{"formula": "Ca6MnN5", "sg": "No. 193", "case": "ferromagnetic (0001) planes stacked antiferromagnetically", "xc": "DFT-PBEsol", "largest atomic spin magnetic moment [Bohr magnetons]": 1.725, "ΔE vs. FM start [meV per Mn atom]": -1.22}
{"formula": "In3GaAl2N6", "sg": "P3m1", "case": "-2% uniaxial strain along [0001]", "xc": "HSE06@PBE", "calculated E_g [eV]": 1.34}
{"formula": "TiSiC2", "sg": "No. 156", "xc": "DFT-HSE06", "calculated E_g [eV]": 1.63}
{"formula": "Al5GaN6", "sg": "P31m", "xc": "PET-MAD-S 1.6 (machine-learned potential)", "formation energy per atom [eV/atom]": -1.49}
{"formula": "Cd6S3Se2Te", "sg": "No. 8", "case": "[010] axis strained by +1.6%, remaining dimensions unchanged", "xc": "DFT-PBEsol", "calculated lowest direct bandgap [eV]": 0.391}
{"formula": "LiFeTaO4", "sg": "No. 91", "xc": "PBE+U", "formation energy per atom [eV/atom]": -2.67}
{"formula": "PtPdSi2", "sg": "Pmn21", "case": "-3% biaxial strain in the (001) plane", "xc": "DFT-PBE", "density of electronic states g(E) within roughly 0.2 eV on either side of the Fermi level [states/eV per atom]": 0.271, "E_strained − E_unstrained [meV/atom]": 21.71, "average in-plane normal stress (+ tensile, − compressive) [GPa]": -7.741}
{"formula": "ordered Ga0.5Al0.5Sb", "sg": "No. 156", "xc": "revPBE", "remark": "without LO-TO splitting", "top zone-centre optical mode [cm-1]": 306}
{"formula": "Hg4SiS6", "sg": "No. 9", "xc": "DFT-PBEsol", "formation energy per atom [eV/atom]": -0.35}
{"formula": "Zn3SeTe2", "sg": "No. 156", "xc": "PET-OMat-S+D3(BJ) (machine-learned potential)", "single-crystal elastic constant C44 [GPa]": 19.71, "ν (Hill average)": 0.311, "polycrystalline longitudinal sound velocity [km s⁻¹]": 3.842, "transverse elastic wave velocity in the polycrystal [km s⁻¹]": 2.013, "elastic-constant Debye temperature T_D [K]": 225.3}
{"formula": "Eu2HgAl", "sg": "No. 225", "xc": "DFT-PBE", "formation energy per atom [eV/atom]": -0.40}
{"formula": "PtPdNi2Si4", "sg": "No. 6", "case": "-3.6% equibiaxial strain in (010)", "xc": "RPBE", "density of electronic states g(E) within roughly 0.2 eV on either side of the Fermi level [states/eV per atom]": 0.326, "E_strained − E_unstrained [meV/atom]": 16.47, "average in-plane normal stress (+ tensile, − compressive) [GPa]": -5.375}
{"formula": "BAl7N8", "sg": "No. 8", "xc": "DFT-PBEsol", "formation energy per atom [eV/atom]": -1.39}
{"formula": "InGaPAs", "sg": "No. 6", "case": "+2.4% equibiaxial strain in (100)", "xc": "DFT (LDA)", "E_strained − E_unstrained [meV/atom]": 8.282, "average in-plane normal stress (+ tensile, − compressive) [GPa]": 2.345}
{"formula": "Pb4As", "sg": "I4/mmm", "xc": "PBEsol+SOC", "density of electronic states g(E) within roughly 0.2 eV on either side of the Fermi level [states/eV per atom]": 0.511}
{"formula": "HfZrSn2S8", "sg": "No. 6", "case": "-2% equibiaxial strain in (001)", "xc": "PBE+D3(BJ)", "lattice parameter a [Å]": 8.381, "unit-cell parameter b [Å]": 3.568, "unit-cell edge length c [Å]": 8.817, "volumetric mass density [g/cm3]": 4.830, "mean nearest-neighbour distance [Å]": 2.531, "smallest first-neighbour distance of sulfur [Å]": 2.510}